Computed values

vdW-DF-C09 predicts that Tl2HfCl4Br2 (space group C2/m) has a computed band gap Eg of 3.23 eV.
HSE06 predicts that a neutral In-on-As antisite in rock-salt InAs (space group Fm-3m) (32-atom cell, In-rich) (remark: doubtful: it includes the strain energy of another functional's geometry) has a formation energy of -0.12 eV.